Simulation summary

LAK on r2SCAN geometries run on amorphous InGaZnO4 quenched at 3 K/ps, In atom (bonded to 5 O; 3.83 Å from the defect) at an O vacancy (charge +2; the missing O was bonded to 3 In; nearest metals In at 2.3 Å, In at 2.6 Å, In at 2.7 Å, Ga at 2.8 Å and Ga at 3.1 Å) (remark: such values missed their lab check, which had only other elements; a learned potential made the glass) finished: quadrupole coupling C_Q of ¹¹⁵In = 310 MHz
r²SCAN run on amorphous In-Ga-Zn oxide (In:Ga:Zn = 3:1:2), In atom (bonded to 6 O; 3.71 Å from the defect) at interstitial H (charge -1; as a hydroxyl; nearest metals Ga at 2.3 Å, In at 2.7 Å, In at 2.7 Å, Zn at 3.1 Å and In at 3.2 Å) (remark: such values missed their lab check, which had only other elements; a learned potential made the glass; metals trap two of the electrons, and in HSE06 such forms are almost never as stable as charge +1; includes a lasting rearrangement of the glass) finished: quadrupole coupling C_Q of ¹¹⁵In = -76 MHz, field-gradient asymmetry η = 0.71
r2SCAN with semicore states run on In-Ga-O in the amorphous phase (In:Ga at. ratio 3:1), In atom (bonded to 6 O at 2.13 to 2.22 Å), quenched sample no. 4, free of defects (remark: such values missed their lab check, which had only other elements; a learned potential made the glass) finished: quadrupole coupling C_Q of ¹¹⁵In = 73 MHz
r²SCAN run on amorphous indium gallium zinc oxide with an atomic ratio of In:Ga:Zn = 2:1:1, In atom (bonded to 6 O; 2.98 Å from the defect) at interstitial H (charge +1; as a hydroxyl; nearest metals Zn at 2.5 Å, Ga at 2.5 Å, In at 2.6 Å, Ga at 2.7 Å and In at 2.8 Å) (remark: such values missed their lab check, which had only other elements; a learned potential made the glass) finished: quadrupole coupling C_Q of ¹¹⁵In = 232 MHz, field-gradient asymmetry η = 0.43